DFT results

We ran PW91 on a (11-20) surface slab of NiAs (thickness ≈ 7 Å, Cr substituted for the outermost Ni) (remark: doubtful) and found that its vacuum work function is 4.55 eV.
When a Ti_{Sn} center (site 2 of 3) in ordered Sn0.5Ge0.5 (P3m1, #156) (substitution level 1/12) is calculated with DFT-r2SCAN, the density of states within about 0.4 eV of the Fermi energy is 0.166 states/eV per atom.
We ran DFT-r2SCAN on the (11-20) surface of NaMoO2 (R-3m) (8.5 Å film) and found that its vacuum work function is 2.30 eV.
We ran DFT-r2SCAN on the (110) surface of InGaS3 (C2/m) (11.0 Å film) and found that its conduction band minimum below the vacuum level is 5.25 eV.